Task: estimate the PBE0-D3(BJ) result for the gas-phase reaction SbH2(SiMe3) → SbH2 + SiMe3.
Answer: r(Sb-Si), leaving ligand, reactant geometry 2.587 Å, sum of Wiberg-Mayer bond orders to the leaving ligand 0.94, relaxed stretching force constant of the bond being broken 132 N/m, sum of Bader atomic charges over the leaving ligand in the reactant 0.18 e and electronic dissociation energy to unrelaxed fragments 260 kJ mol⁻¹